First-principles data

WMoSe2S2 [No. 187], N-on-S substitution (NS), at the chemical potential limit most favorable to the defect by r2SCAN+rVV10 with HSE06 band edges → formation energy with Fermi level in mid gap 1.17 eV